Simulation summary

HgPb2SnTe4 (space group P2/m)
functional: DFT (r2SCAN)
theoretical density: 7.948 g/cc
mean nearest-neighbour (NN) spacing: 3.152 Å
a-axis lattice constant: 7.811 Å
b-axis lattice constant: 4.506 Å
lattice constant c: 7.859 Å
conventional unit-cell parameter β: 110.0 deg

GeTeF6 (space group R-3), at 5 GPa
functional: DFT (PBEsol)
theoretical density: 4.624 g/cc
mean nearest-neighbour (NN) spacing: 2.090 Å
minimum first-shell coordination distance d_min of F: 2.077 Å
distance from fluorine to the furthest atom in its first coordination sphere: 2.184 Å
volume change: -28.30 %

trigonal NiBe2BaB2O6F2 (space group No. 147)
functional: hybrid DFT (HSE06)
theoretical density: 4.373 g/cc
mean nearest-neighbour (NN) spacing: 1.592 Å
a-axis lattice constant: 4.574 Å
lattice constant c: 7.746 Å
mean distance d_avg of the 6 nearest atoms from the Ni site: 2.098 Å

Mn3Si (space group Fm-3m), -0.5% biaxial strain in the (001) plane
functional: DFT (PBEsol)
remark: doubtful
theoretical density: 7.464 g/cc
mean nearest-neighbour (NN) spacing: 2.407 Å
minimum first-shell coordination distance d_min of Mn: 2.407 Å
distance from manganese to the furthest atom in its first coordination sphere: 2.407 Å
strain perpendicular to the (001) plane: 0.568 %
experimental value: unstrained Mn3Si (cubic, Fm-3m): density 6.6 g/cm³ (theoretical density)

orthorhombic InCo2Sr2 (space group No. 71), spins alternating (001) planes
functional: DFT (r2SCAN)
theoretical density: 5.355 g/cc
mean nearest-neighbour (NN) spacing: 2.764 Å

orthorhombic ZrCdTlKS4 (space group No. 23)
functional: hybrid DFT (HSE06)
theoretical density: 4.539 g/cc
mean nearest-neighbour (NN) spacing: 2.668 Å
a-axis lattice constant: 6.644 Å
b-axis lattice constant: 7.940 Å
lattice constant c: 7.980 Å
mean distance d_avg of the 4 nearest atoms from the Zr site: 2.422 Å

rhombohedral As4Te3 (space group No. 166)
functional: DFT (r2SCAN)
theoretical density: 6.072 g/cc
mean nearest-neighbour (NN) spacing: 2.778 Å
a-axis lattice constant: 3.992 Å
lattice constant c: 40.58 Å
average As-site bond length (first coordination sphere): 2.800 Å

orthorhombic In3NAs2 (space group No. 44)
functional: DFT (r2SCAN)
theoretical density: 5.999 g/cc
mean nearest-neighbour (NN) spacing: 2.338 Å
a-axis lattice constant: 4.045 Å
b-axis lattice constant: 12.26 Å
lattice constant c: 5.673 Å
mean distance d_avg of the 4 nearest atoms from the N site: 2.235 Å